Q: What does r²SCAN give for Mg-for-Al substitution at the Σ5 (310)[001] symmetric tilt grain boundary in NiAl of CsCl type (1 solute atom per 0.78 nm²) (remark: not checked against measurements)?
A: The solute segregation energy to the energetically preferred site from a substitutional site in bulk NiAl (negative if bound) is -0.38 eV.

Task: estimate the r²SCAN result for S substituting for Ni at the metastable form of the coincidence interface of NiAl(110) with N-terminated wurtzite AlN(000-1) (substitutional at the most loosely packed Ni site, 0.93 nm² per solute, 8:11 supercell matching, rotation 12.4°, in-plane strain in AlN of 3.7% and -2.7%) (remark: not checked against measurements; an idealized interface, with no sites tried inside the AlN; the clean interface may be only metastable; a lower, rearranged form isn't counted).
Answer: impurity segregation energy with respect to a substitutional lattice site in bulk NiAl (negative if bound) -2.87 eV

Q: What does RPBE give for S substituting for Al at the coincidence interface of NiAl(110) with bcc Ta(110) (one solute atom per 0.70 nm², with Ta strained 0.1% and 0.1% to fit a 2:3 surface-cell match at 0° rotation) (remark: not checked against measurements; an idealized interface, with no sites tried inside the Ta; the solute relaxes over 1 Å off that site)?
A: The solute segregation energy to the energetically preferred site from a substitutional site in bulk NiAl (negative if bound) is -1.55 eV.

Task: estimate the r²SCAN result for S substituting for Al at the coincidence interface of NiAl(110) with O-terminated α-quartz SiO2(0001) (substituting for Al 1.6 Å from the interface plane, one solute atom per 1.74 nm², matched at 15:8 surface cells, rotated by 30°, SiO2 strained by 2.9% and 0.8%) (remark: not checked against measurements; an idealized interface, with no sites tried inside the SiO2; the partner has distorted; a lower, rearranged form isn't counted).
Answer: impurity segregation energy with respect to a substitutional lattice site in bulk NiAl (negative if bound) -2.21 eV

Q: What does RPBE give for substitutional S on Ni sites at the NiAl(110)/3C-SiC(111) interface (Si-terminated SiC) (1.16 nm² of interface per solute atom, surface cell ratio 10:14, relative rotation 10.9°, residual SiC strain 1.4% / -0.6%) (remark: not checked against measurements; an idealized interface, with no sites tried inside the SiC)?
A: The solute segregation energy to the energetically preferred site from a substitutional site in bulk NiAl (negative if bound) is -2.16 eV.

Q: What does r²SCAN give for Cl substituting for Ni at the coincidence interface of NiAl(110) with Ta-terminated WC-type TaN(0001) (substituting at the Ni site of greatest compression, areal density one solute per 1.51 nm², 13:20 cell matching, rotation angle 16.1°, TaN in-plane strains of 1.5% and -0.6%) (remark: not checked against measurements; an idealized interface, with no sites tried inside the TaN)?
A: The impurity segregation energy with respect to a substitutional lattice site in bulk NiAl (negative if bound) is 0.16 eV.

Q: What does r²SCAN give for Cl incorporated on an interfacial Ni lattice site in a commensurate NiAl(110)/Ru(0001) heterostructure (substituting on the most compressed Ni site, one solute atom per 0.93 nm², matched at 8:15 surface cells, rotated by 30°, Ru strained by -0.2% and -2.2%) (remark: not checked against measurements; an idealized interface, with no sites tried inside the Ru)?
A: The impurity segregation energy with respect to a substitutional lattice site in bulk NiAl (negative if bound) is -0.29 eV.

Task: estimate the r²SCAN+rVV10 result for S substituting for Al at the coincidence interface of NiAl(110) with two sheets of graphene (substituting on the most open Al site, one solute atom per 1.04 nm², matched at 9:20 surface cells, rotated by 30°, graphene strained by 0.8% and -1.2%) (remark: not checked against measurements; an idealized interface, with no sites tried inside the graphene).
Answer: impurity segregation energy with respect to a substitutional lattice site in bulk NiAl (negative if bound) -2.02 eV